First-principles data

Within DD-PBE0 on HSE06 geometries, the Cl(Si) defect in diamond cubic silicon (charge 0, spin 1/2, about C1 symmetry, nucleus: Si with 4 Si at 2.35 to 2.36 Å, 3.65 Å from the atom with the most spin) (remark: may be spin-contaminated) is found to have a net spin within the atom's Voronoi cell of 0.025 electrons.
Within ωB97M-V/SMD//B3LYP-D4 with no outer waters, [Pd(C2H4NO2)(OH)(H2O)] in aqueous solution (square planar, singlet, ligand bound by 1 amine N and 1 carboxyl O; ligand, in any protonation state: glycinate) is found to have a Pd–N(amino) WBI of 0.44, a Pd–ligand Wiberg bond order (carboxyl O donor) of 0.31, a Wiberg index W_Pd–OH of 0.48 and a Wiberg bond order between Pd and coordinated water of 0.23.